Calculated properties

harmonic transition-state theory on optB88-vdW//rev-vdW-DF2 predicts that the reaction HCOO* → CO2* + H* on Ir(111) precovered with 13.6 F per nm² (1.03 nm² cell) (remark: the same calculation in rev-vdW-DF2 missed its lab check on clean surfaces' barriers; the barrier may be too high, as the path starts above the reactants' lowest state; the saddle is mainly another motion than the bond's breaking) has a decadic logarithm of the forward rate coefficient in s⁻¹ at 200 °C of -6.4, a decadic logarithm of the forward rate coefficient in s⁻¹ at 300 °C of -2.7, a decadic logarithm of the forward rate coefficient in s⁻¹ at 400 °C of -0.1 and a log10 of the reverse rate constant in s⁻¹ at 300 °C, per site at unit coverages of -2.5.
r2SCAN+rVV10 predicts that (cyclopentadienyl)trimethoxohafnium adsorbed on amorphous Ta₂O₅ with 4.7×10¹⁴ OH/cm² (1.27 nm² cell) (remark: includes a rearrangement of the surface; one patch of a glass that a learned potential made; the slab has a lower form) has a change in surface dipole moment per simulation cell upon adsorption (positive when its positive end faces outward) of 0.04 e Å, a shift in the adsorption energy due to zero-point vibrations of 0.19 eV and a harmonic adsorption entropy at 250 °C and 1 bar of -318 J/(mol K).
r2SCAN+rVV10 predicts that layered hexagonal phase of AlN with a scandium cation fraction of 41.7%, constrained to stay flat (clamped to the wurtzite phase's (0001) plane at +3% biaxial strain, one quasi-random Al28Sc20N48 cell) has an effective CN of Al of 4.3, a mean bond length around Al of 1.953 Å, an effective CN of Sc of 4.7, a mean bond length around Sc of 2.096 Å, an effective CN of N of 4.4 and a mean bond length around N of 2.005 Å.
harmonic transition-state theory on r2SCAN+rVV10//rev-vdW-DF2 predicts that ligand dissociation AlH(N(CH₃)₂)* → AlH* + N(CH₃)₂* on the Al/Rh-terminated (110) facet of RhAl (remark: the same calculation in rev-vdW-DF2 missed its lab check on barriers) has a decadic logarithm of the forward rate coefficient in s⁻¹ at 200 °C of 0.5, a decadic logarithm of the forward rate coefficient in s⁻¹ at 300 °C of 2.4, a decadic logarithm of the forward rate coefficient in s⁻¹ at 400 °C of 3.7 and a log10 of the reverse rate constant in s⁻¹ at 300 °C, per site at unit coverages of 10.8.
r2SCAN gives MgOs₃B₄ [Cmcm] (r2SCAN structure, axes a < c < b) a Sharvin conductance per unit area through the (001) plane of 0.575 ×10¹⁵ S/m², a Sharvin conductance per unit area through the (100) plane of 0.444 ×10¹⁵ S/m², a Sharvin conductance per unit area through the (010) plane of 0.198 ×10¹⁵ S/m², a Sharvin conductance per unit area through the (110) plane of 0.431 ×10¹⁵ S/m², a Sharvin conductance per unit area through the (101) plane of 0.458 ×10¹⁵ S/m² and a Sharvin conductance per unit area through the (011) plane of 0.480 ×10¹⁵ S/m².
r2SCAN with a full core hole gives an O atom (neighbours Zn at 1.96 Å (which has 4 O), In at 2.04 Å (4 O), In at 2.13 Å (6 O), Zn at 2.15 Å (3 O); 2.62 Å from the defect) at an O vacancy (charge 0; the missing O was bonded to 1 In, 1 Ga and 2 Zn; nearest metals Zn at 1.7 Å, Ga at 1.8 Å, Zn at 2.3 Å, In at 2.4 Å and Zn at 2.9 Å) in a-InGaZnO₄ obtained at a quenching rate of 3 K ps⁻¹ (1 eV broadening, energy scale calibrated to ZnO's measured peak) (remark: not checked against measurements; a learned potential made the glass) a peak absorption cross section at the oxygen K edge (1st peak out of 4) of 0.97 Mb, an O K-edge XANES peak height (absolute cross section, 2nd of 4 peaks) of 0.82 Mb, a σ_peak (O K-edge XAS, peak 3 of 4) of 0.56 Mb and a maximum cross-section of the 4th of 4 peaks in the O K-edge absorption spectrum of 0.36 Mb.
PBEsol (partly with r2SCAN force constants) + T-matrix and Boltzmann transport predicts that In_Si in β-silicon nitride (charge -3, In relaxed off the site, like an interstitial beside a vacancy, no free-carrier scattering, 1e20 defects/cm³, averaged over directions) (remark: the same calculation in r2SCAN missed its lab check on dopants that give free carriers; this method makes the pure crystal's conductivity far too high) has a κ_lat at 300 K with the defects modeled as pure mass disorder of 74.5 W m-1 K-1.
RPBE on rescaled r2SCAN geometries gives a self-supporting film (orientation (111), thickness 4.05 nm) of Au (gold) [Fm3̄m] (17 atomic layers, 300 K, current along [10-1]) (remark: not checked against measurements) a ballistic electrical conductance per unit transverse length of 45.6 G₀/nm, a ballistic conductance per unit cross-sectional area of 0.857 ×10¹⁵ S/m², a conductance per unit cross section relative to bulk in the ballistic limit of 0.982 and a conductivity ratio σ/σ_bulk assuming equal, constant relaxation times of 0.945.
ωB97M-V//r2SCAN+rVV10 predicts that the reaction Ga(NMe2)2* + F* → Ga vacancy + GaF(NMe2)2(g) at a top Ga atom (originally bonded to 5 F) on GaF₃(011̄2) at its fivefold site (2.01 nm² cell) (remark: not checked against measurements; a state may be metastable) has an energy change on desorption of the etch product of 4.56 eV.
r2SCAN gives substitutional O (O_Ni) in the off-centre configuration in Ni₅Al₃ [Cmmm] (the 4e Ni site, with the a axis shorter than b) a relaxation volume V_rel calculated with a supercell of 192 lattice sites of 3.0 Å3, a nearest defect atom–Al distance of 1.86 Å, an off-center displacement of the O defect atom of 1.33 Å and a Bader net charge of the oxygen atom forming the defect of -1.67 e.
rev-vdW-DF2 gives the CHCHCO* + O* → CCHCO* + OH* step on the (0001) surface of Co a TS C···H distance (bond cleavage) of 1.46 Å, a H–O distance in the transition state, forming bond of 1.25 Å, a ν_imag of the transition state (magnitude, slab frozen) of 1591 cm⁻¹, a q_ads(TS), net Bader charge of -1.74 e and a ZPE correction to the forward barrier of -0.13 eV.
HSE06 gives an adatom of Bi on free-standing monolayer InSe (remark: such sites, shapes and spins missed their lab check) a net spin magnetic moment (q = +2) of 1 Bohr magnetons, a distance from Bi to the nearest Se atom, charge state q = +2 of 2.71 Å, a z(Bi) − z(outer atomic plane), charge state q = +2 of 1.82 Å, a Bi Bader charge, charge state +2 of 0.90 e, a net spin magnetic moment (q = +1) of 2 Bohr magnetons and a distance from Bi to the nearest Se atom, charge state q = +1 of 2.69 Å.
RPBE//rev-vdW-DF2 predicts that the surface reaction C₆H₆(ads) + O(ads) → cyclo[CCHCHCHCHCH](ads) + OH(ads) on Mo(111) (remark: not checked against measurements) has a ΔE_rxn (species adsorbed separately) of 0.58 eV.
RPBE gives O at the coincidence interface of Cu(111) with bcc Ta(110) (one solute atom per 0.78 nm², matched at 14:10 surface cells, rotated by 10.2°, Ta strained by 3.1% and -2.7%) (remark: the same calculation in r2SCAN missed its lab check; an idealized interface, with no sites tried inside the Ta; the conductor would break within itself first) a ΔW_sep per solute atom (Rice-Wang), solute on the Ta fracture surface, negative for embrittlement of -0.97 eV.
HSE06 (partly with r2SCAN force constants) + T-matrix and Boltzmann transport predicts that Ni_Al in wurtzite aluminum nitride [P6₃mc] (neutral, 3 unpaired electrons, 1e20 defects/cm³) (remark: the same calculation in r2SCAN missed its lab check; leaves out scattering by the defect's spin or reorientation) has an in-plane (⊥ c) lattice thermal conductivity at 300 K of 190 W m-1 K-1 and a c-axis lattice thermal conductivity κ_L at 300 K of 184 W m-1 K-1.
r2SCAN+rVV10 predicts that a substrate-free ZrO₂ film with a thickness of 6 cation layers, cut parallel to the (001) plane of the polar Pca21 crystal (polar axis c, with 2 × (F⁻ added on the positive face and O replaced by F on the negative face) per 27 Å² cell, faces named by its polarization as cut) (remark: not checked against measurements; the film left that phase as it relaxed, and what it became depends on the search) has a cation layer 1–2 spacing (numbering from the +P face) of 2.598 Å, a cation layer 2–3 spacing (numbering from the +P face) of 2.616 Å, a cation layer 3–4 spacing (numbering from the +P face) of 2.614 Å, a cation layer 4–5 spacing (numbering from the +P face) of 2.616 Å and a cation layer 5–6 spacing (numbering from the +P face) of 2.598 Å.
r2SCAN predicts that an O atom (bonded to 3 In and 1 Ga; 3.98 Å from the defect) at interstitial H (charge -1; as a hydroxyl; nearest metals Ga at 2.4 Å, In at 2.6 Å, In at 2.7 Å, Zn at 3.3 Å and In at 3.6 Å) in amorphous In-Ga-Zn oxide (In:Ga:Zn = 3:1:2) (remark: such values missed their lab check; a learned potential made the glass; it may ionize in a larger cell; metals trap two of the electrons, and in HSE06 such forms are almost never as stable as charge +1) has a ¹⁷O NMR quadrupolar coupling parameter C_Q of 2.59 MHz and an electric field gradient asymmetry parameter of 0.57.
rev-vdW-DF2//r2SCAN+rVV10 predicts that the reaction GaCl(g) → GaCl* (adsorption of a growth species) on clean (112̄0)-oriented GaN surface (1.14 nm² cell) (remark: not checked against measurements) has an adsorption energy E_ad (more negative means stronger binding) of -1.69 eV.
RPBE//r2SCAN+rVV10 predicts that the reaction BH3(g) → BH2* + H* (dissociative adsorption; BH2 goes to the Si atom and H to the Ge atom) at the two atoms of one dimer (bare Si and bare Ge) on clean Si₀.₅Ge₀.₅(001)-(2×1) strained to Si (−2.0%) (2.36 nm² cell) (remark: r2SCAN+rVV10 missed its lab check on barriers; one random arrangement of the alloy) has an activation energy from the adsorbed state of 0.12 eV, a TS energy vs. separated reactants of -1.11 eV and a ΔE‡_rev of 0.09 eV.
DD-RSH-CAM predicts that B_Y in C-type yttria (on the 8a site with 6 O neighbours at a mean 2.28 Å) (remark: this charge state isn't settled) has a shortest B–O separation, defect charge 0 of 1.38 Å, a displacement of B from the lattice site in charge state 0 of 1.27 Å, a shortest B–O separation, defect charge -1 of 1.36 Å, a displacement of B from the lattice site in charge state -1 of 1.30 Å, a shortest B–O separation, defect charge -2 of 1.37 Å and a displacement of B from the lattice site in charge state -2 of 1.25 Å.
r2SCAN + a Boltzmann size-effect model gives YCu₂Si₂ [I4/mmm] ((101) top surface, current in that plane and perpendicular to [010], single crystal with fully diffuse surfaces) (remark: not checked against measurements; its bulk resistivity comes from a calculation that missed its lab check) a 295 K resistivity of a 5 nm-thick film of 22.2 μΩ-cm, a 295 K resistivity of a 10 nm-thick film of 16.3 μΩ-cm and a 295 K resistivity of a 20 nm-thick film of 13.1 μΩ-cm.
r2SCAN-D4//ωB97X-D3(BJ) gives the gas-phase oxidative addition of SiH₂Cl₂ to W(CO)₅ to form WH(SiHCl₂)(CO)₅ (remark: the same calculation in ωB97M-V missed its lab check on transition metals' reaction enthalpies; the bond is only partly broken in the product) an enthalpy change from reactants to products at 298 K of -85.2 kJ mol⁻¹.
r2SCAN+rVV10 gives one H2O molecule in amorphous silicon oxycarbide with 9% C and no H (modelled as Si42C10O64) (at one cell's lowest site, centred 2.11 Å from the nearest atom of the undisturbed glass, closest contact O to Si 1.85 Å, at rest) (remark: the glass is a bond-switching model; for the intact gas, which may also react with the glass) a net charge of the molecule from Bader analysis of 0.01 e, a greatest distance between bonded atoms of the molecule of 0.978 Å, a maximum atomic displacement of the glass of 0.30 Å and an energy cost of deforming the glass of 1.07 eV.
HSE06-D3(BJ)//r2SCAN+rVV10 with a ωB97M-V cluster correction predicts that the etch step (*Ge)(*GeH)2GeH + H2O(g) → (*Ge)(*GeH)GeH(OH) + *GeH2 (H2O breaking the Ge-Ge chain bond) on (110) surface of germanium with every outermost atom terminated by a single hydrogen atom (1.36 nm² cell) (remark: not checked against measurements) has an E_ads = E(surface + reactant) − E(surface) − E(reactant) of -0.14 eV and a product energy minus the sum of the isolated reactant energies of 0.91 eV.